Computed values

decomposition of Si₃H₈* to SiH₃SiHSiH₃* + H* over Co/Si-terminated CoSi(100) in the presence of coadsorbed CO (3.4 nm⁻²), 1.17 nm² cell; RPBE//rev-vdW-DF2 (remark: an adsorbate has partly split; the barrier may be too low, as DFT didn't follow the whole path; the top lies below the separated reactants or products); reverse activation energy relative to the separately adsorbed products 0.85 eV
rutile TiO2 with 1 Mg for Ti and 1 O vacancy in 8 formula units, lowest arrangement found, (110) film clamped to the lattice of IrO2, space group Cm, the ideal rutile cell's axes a ≤ b; r2SCAN+rVV10 (remark: not checked against measurements; for one orientation of the dopants; the film keeps a shear from its dopants' order); lattice parameter a 4.491 angstrom; unit-cell dimension b 4.491 angstrom; c lattice parameter 3.161 angstrom
interstitial H in non-crystalline In-Sn oxide of metal ratio In:Sn = 5:1, Fermi level at the conduction band minimum, against ½H2; HISS (remark: a learned potential made the glass; the activation energy is too high, to judge by measurements on In-Ga-Zn oxides); SD over samples of E_f,min + Em,LR, q = +1 0.11 eV
α-GaN, Ca_Ga-Si_Ga associate, charge 0; r2SCAN meta-GGA (remark: such values missed their lab check); N 1s binding energy shift relative to defect-free bulk in the initial-state approximation (single atom 3.7 Å from the defect centre) -1.13 eV
cleavage of the Al–O bond by HF in water for the AlF₂(H₂O)-OAl(OH)₂(H₂O) cluster model of Al₂O₃, 3 further explicit waters, etchant at 1 mol/L, a path on which the metal first binds the new group; r2SCAN-D4/SMD//B3LYP-D4 (remark: this method missed its lab check; the change with temperature is unreliable; the metal has fewer neighbors than in many solids, so may react far more easily than its film; the metal may hold too few waters; ωB97M-V's barriers on metals are below measured ones; forms with a further bridge, which can be much lower, were left out); log10 k (Eyring, per bond, k in s⁻¹, 80 °C, 1 M etchant) 7.1
InAl3As4 (space group P-43m), S on As's site, an ordered alloy; DD-RSH-CAM (remark: a further charge may be stable; this method missed its lab check); most positive stable charge state 1 e; lower end of the stable charge-state range -1 e
OH-terminated α-cristobalite SiO₂(101) with 4.9 single Si-OH groups per nm², band of the O-H stretch of hydrogen-bonded OH bonded to Hf and Si (one mode per cell) at the reacting site before the step O-HfCl3* + H → O-HfCl2* + HCl (earlier: HfCl4 binds at O-H and loses Cl as HCl), 1.6 nm² cell; r2SCAN+rVV10 (remark: such values missed their lab check in r2SCAN+rVV10; rough for a hydrogen-bonded group); Morse-estimated fundamental ν01 3326 cm-1
antipolar orthorhombic Pbca Hf₀.₅Zr₀.₅O₂ with a strontium cation fraction of 3.12% and a compensating oxygen-vacancy concentration of 1.56% of O sites, clamped to the polar phase's (001) plane at +2% biaxial strain, in its own lowest orientation, one quasi-random Zr16Hf15SrO63 cell; DFT-LDA (remark: not checked against measurements); shortest pseudocubic lattice parameter 4.902 angstrom; intermediate pseudocubic lattice parameter 5.103 angstrom; largest pseudocubic lattice parameter 5.311 angstrom
gas-phase silylation Ru(acac)2(CO)2 + SiH2Cl2 → Ru(SiHCl2)(acac)(CO)2 + Hacac, Hacac: acetylacetone (enol), acac: acetylacetonate; transition-state theory with Eckart tunneling on PW6B95-D3(BJ)//ωB97X-D3(BJ) (remark: not checked against measurements; part of the path wasn't followed, so the barrier may be higher); log10(k∞/cm³ molecule⁻¹ s⁻¹) at 100 °C -27.4; log10(k∞/cm³ molecule⁻¹ s⁻¹) at 200 °C -24.9; log10(k∞/cm³ molecule⁻¹ s⁻¹) at 300 °C -23.2; log10(k∞/cm³ molecule⁻¹ s⁻¹) at 400 °C -22.0
a-InGaO (In:Ga = 3:1), In atom (bonded to 6 O; 2.96 Å from the defect) at interstitial H (charge -1; as a hydroxyl; nearest metals In at 2.5 Å, In at 2.5 Å, In at 2.8 Å, In at 3.0 Å and In at 3.3 Å); LAK on r2SCAN geometries (remark: such values missed their lab check, which had only other elements; a learned potential made the glass; it may ionize in a larger cell; metals trap two of the electrons, and in HSE06 such forms are almost never as stable as charge +1; includes a lasting rearrangement of the glass); indium-115 quadrupolar coupling C_Q -112 MHz
amorphous In-Ga oxide (In:Ga = 2:1), O atom (bonded to 4 In; 3.71 Å from the defect) at interstitial H (charge +1; as a hydroxyl; nearest metals In at 2.3 Å, Ga at 2.4 Å, Ga at 2.7 Å, In at 3.0 Å and In at 3.2 Å); HSE06 on r2SCAN geometries (remark: such values missed their lab check; a learned potential made the glass); nuclear quadrupole coupling constant C_Q of ¹⁷O -3.21 MHz
Si-centred dangling bond with mixed Si₂Ge back-bonding in HfO₂/SiO₂/Si₀.₅Ge₀.₅(001) strained to Si, 0.6 Å into the Si0.5Ge0.5 from interface 4, the lower (001) face of Si0.5Ge0.5 against SiO2, total charge +1, reaction: Si-H + H on an anion → bare Si + H2; HISS + transition-state theory with a kT/h prefactor (remark: one path at one site in one model; the same calculation in HSE06 missed its lab check); base-10 logarithm of the reverse rate constant (s⁻¹) including zero-point energy at 125 °C 8.6; base-10 logarithm of the reverse rate constant (s⁻¹) including zero-point energy at 400 °C 10.6
the reaction H2O2* → 2 OH* on Rh(111) precovered with 9.9 CO per nm², 1.01 nm² cell; RPBE//rev-vdW-DF2; reverse activation energy relative to the separately adsorbed products 2.13 eV
Mo3Si (space group Pm-3n), interstitial Sn; r2SCAN meta-GGA (remark: not checked against measurements; it pushes an atom of Si off its site); Sn defect formation energy (reference: elemental bulk Sn) 7.60 eV
antipolar orthorhombic Pbca Hf₀.₅Zr₀.₅O₂ with an erbium cation fraction of 6.25% and a compensating oxygen-vacancy concentration of 1.56% of O sites, clamped to the polar phase's (111) plane at +2% biaxial strain, in its own lowest orientation, one quasi-random Hf15Zr15Er2O63 cell; DFT (PBEsol) (remark: not checked against measurements); total energy relative to the ferroelectric orthorhombic (Pca2_1) film -6.9 meV per formula unit
reaction Ru(Me-amd)2(CO)2(g) + 17/3 O3(g) → Ru(s) + 6 CO2(g) + 4 HCN(g) + 7 H2O(g), Me-amd: N,N'-dimethylacetamidinate; ωB97M-V with measured sublimation enthalpies (remark: this method missed its lab check); ΔHr at 298 K -43.73 eV
amorphous oxide with a metal composition of In:Ga:Zn = 3:2:1, O atom (bonded to 2 Ga and 1 Zn at 1.85 to 2.12 Å), defect-free, quenched sample 3; r2SCAN with semicore states (remark: such values missed their lab check; a learned potential made the glass; the sign means little, as η is near 1); nuclear quadrupole coupling constant C_Q of ¹⁷O -5.17 MHz
bare Ir(111), ordered monolayer of the alcohol C4H10O (R-OH → RO* + ½ H2, R = butyl), 3.93 molecules per nm², 1 per cell; BEEF-vdW on rev-vdW-DF2 geometries (remark: not checked against measurements); WF of the uncoated surface 5.71 eV
surface obtained from bare rutile SnO₂(110) by removing 7.0 O per nm² and incorporating 2 F for every O lost, removal of one surface atom as SnF4(g), 1.29 nm² cell; RPBE//r2SCAN+rVV10 (remark: not checked against measurements; a rebuilt layer, which a real surface needn't reach; an upper bound; sensitive to the slab's thickness); energy cost of removal at the easiest site found, with any ligands abstracted from the surface 0.75 eV
gas-phase reaction SiF₃[N(SiMe3)2] → SiF₃ + N(SiMe3)2, hmds: bis(trimethylsilyl)amido; ωB97M-V//ωB97X-D3(BJ) (remark: not checked against measurements); BDE at 0 K 5.45 eV
hafnium oxide (HfO₂) (space group Pca2₁), Sr_Hf-Ta_Hf associate, in its lowest form at each charge; HSE06 hybrid DFT (remark: the supercell may bias an open shell's anisotropy; not checked against measurements); formation enthalpy change ΔHf of the defect (q = -2, EF = E_VBM) at -1.5% hydrostatic volumetric strain 284 meV; formation enthalpy change ΔHf of the defect (q = -2, EF = E_VBM) at +1.5% hydrostatic volumetric strain -269 meV; change in defect formation energy at -2% biaxial strain in the (001) plane for charge state -2, with the Fermi level at the VBM 392 meV; change in defect formation energy at +2% biaxial strain in the (001) plane for charge state -2, with the Fermi level at the VBM -439 meV; ΔE^f (q = -2, EF = Ev, σ ∥ [100], ε = -1%) 16 meV; ΔE^f (q = -2, EF = Ev, σ ∥ [100], ε = +1%) -18 meV
the aqueous cleavage of the Si-O bond of SiF3-OZr(OH)3 (a cluster model of a silicate of Zr) by acid hydrolysis with H3O⁺, 3 further explicit waters, etchant at 1 mol/L, associative path; ωB97M-V/C-PCM//B3LYP-D4 (remark: this method missed its lab check; the metal has fewer neighbors than in many solids, so may react far more easily than its film; the metal may hold too few waters; forms with a further bridge, which can be much lower, were left out); free energy of activation ΔG_act (25 °C, max. rise from reactants or any prior minimum) 67.7 kJ/mol; log10 k (Eyring, per bond, k in s⁻¹, 25 °C, 1 M etchant) 0.9
H₂O* + F* → HF* + OH* on Al/Cu-terminated η2-CuAl(001) (b < c < a setting); harmonic transition-state theory on r2SCAN+rVV10//rev-vdW-DF2 (remark: the same calculation in rev-vdW-DF2 missed its lab check on barriers; a lower minimum lies just before the saddle); base-10 logarithm of the per-site forward rate constant in s⁻¹ at 200 °C and unit coverages 2.1; base-10 logarithm of the per-site forward rate constant in s⁻¹ at 300 °C and unit coverages 4.2; base-10 logarithm of the per-site forward rate constant in s⁻¹ at 400 °C and unit coverages 5.7
Ge(100)-(2×1), with one Cl on each dimer atom, after adsorbing 3.1 O per nm², removal of one surface atom as GeCl(g), 1.28 nm² cell; RPBE//r2SCAN+rVV10 (remark: not checked against measurements; a rebuilt layer, which a real surface needn't reach; an upper bound); energy cost of removal at the easiest site found, with any ligands abstracted from the surface 2.57 eV
hydroxylated α-Al₂O₃ substrate, (0001) face, bridging OH site density 15.3 nm⁻², reaction O-H* + (O)2HfCl2* → (O)3HfCl* + HCl (later ligand exchange; following O-H* + HfCl4 → O-HfCl3* + HCl and then O-H* + O-HfCl3* → (O)2HfCl2* + HCl; the grafted Hf is bonded to two O and one OH of the surface), 1.37 nm² cell; RPBE//r2SCAN+rVV10 (remark: not checked against measurements); overall reaction energy to separated products, best site found 0.91 eV
amorphous SiOₓ with x = 1.5 (modelled as Si44O66), reaction Si-O + H2 → Si-H + H-O of one molecule with one Si-O bond, at one 1.66 Å bond picked for a low transition state, with the attacked Si bonded to 3 O and 1 Si, and the leaving O to 2 Si at an angle of 121° to the bond; transition-state theory on r2SCAN+rVV10 (remark: not checked against measurements; the glass is a bond-switching model; may be several orders of magnitude too high; no tunnelling or back reaction); log₁₀ of the elementary-step rate constant in s⁻¹ once the molecule has reached the bond, at 25 °C -22.9; reaction rate per bond at 25 °C in equilibrium with a gas reservoir at 1 bar (log10 of the value in s⁻¹) -27.1
ordered Hf₀.₅Zr₀.₅O₂ (space group Cmmm), point defect W_Zr; DD-RSH-CAM (remark: this charge state isn't settled); nearest-neighbor W-O distance (charge state -4) 2.05 angstrom; off-center displacement of W (charge state -4) 0.27 angstrom
gas-phase dissociative electron attachment e⁻ + GaBr3(NHMe2) → GaBr2(NHMe2) + Br⁻; CCSD(T)//ωB97X-D3(BJ) (remark: not checked against measurements); reaction threshold energy from thermochemistry at 0 K 0.66 eV
atomic I adsorbed on Si-terminated MnP-type RhSi(011) (axes b < a < c) precovered with 12.6 Si per nm², 1.58 nm² cell; rev-vdW-DF2 (remark: the search may have missed a lower arrangement of the layer); total net Bader charge summed over the adsorbate atoms -0.45 e; change in work function due to adsorption 0.09 eV; top harmonic vibrational frequency of the adsorbed species 129 cm-1
O vacancy near the Al₂O₃/As-terminated GaAs(001) interface, 1.8 Å into the amorphous Al2O3 from interface 1, the upper As-terminated (001) face of GaAs against Al2O3, at a site bonded to 3 Al; HSE06 hybrid DFT (remark: one site in one model; this method missed its lab check); disproportionation energy U_eff for 2 D^q → D^(q+1) + D^(q−1), q = -1 -0.09 eV
gaseous C4H2, name: butadiyne; binary-encounter-Bethe (BEB) theory on G0W0 levels//ωB97X-D3(BJ) (remark: not checked against measurements); total electron impact ionisation cross-section at 12 eV 0.425 Å²; total electron impact ionisation cross-section at 15 eV 1.46 Å²; total electron impact ionisation cross-section at 20 eV 3.18 Å²; total electron impact ionisation cross-section at 30 eV 5.78 Å²; total electron impact ionisation cross-section at 50 eV 7.89 Å²; total electron impact ionisation cross-section at 70 eV 8.30 Å²
a-GaZnO (Ga:Zn = 2:1), Ga atom (bonded to 4 O; 3.66 Å from the defect) at an O vacancy (charge 0; the missing O was bonded to 2 Ga and 1 Zn; nearest metals Ga at 1.4 Å, Ga at 1.5 Å, Zn at 2.1 Å, Zn at 3.1 Å and Ga at 3.1 Å); LAK on r2SCAN geometries (remark: such values missed their lab check; a learned potential made the glass); ⁷¹Ga QCC (C_Q) -13.0 MHz